Compound & Space group & System & Theory & Remark & Result \\
\hline
OH-terminated amorphous SiO$_{2}$ (4.1 OH nm⁻²) & - & band of the symmetric C-H stretch of CH3 bonded to C (3 modes per cell) at the reacting site before the step O-H* + O-Hf(NEtMe)3* → (O)2Hf(NEtMe)2* + HNEtMe (earlier: Hf(NEtMe)4 binds at O-H and loses NEtMe as HNEtMe), in-plane cell area of 1.5 nm² & rev-vdW-DF2 & one small patch, and a learned potential made the glass & d$_{avg}$ of the bonds involved in the stretching mode 1.103 Å \\
InGaZnO4 & P2/m & Sb on Ga's site, with its cations ordered, net spin 0 μB at charge +2 and 1 μB at charge +1 & DD-r2SCAN & one charge is never the lowest (negative U) & (2+/+) CTL above the VBM 3.33 eV; (2+/+) CTL below the CBM 0.75 eV \\